First-principles data

compound, space group, system, theory, surface energy [J/m2]
GeSi2N4 (010), No. 11, 7.4 Å thick film, CHGNet 0.3.0 (machine-learned potential), 1.90
titanium palladium germanide TiPdGe, No. 189, "(10-10) face, 15.1 Å thick film", PET-OMAD-S (machine-learned potential), 1.89
Cd2Zn2SeTe3, R3m, "(11-20) surface, 6.7 Å film", SevenNet-l3i5 (machine-learned potential), 0.23
Ga2PAs (11-20), No. 156, 5.9 Å thick film, PBE+D3(BJ), 0.84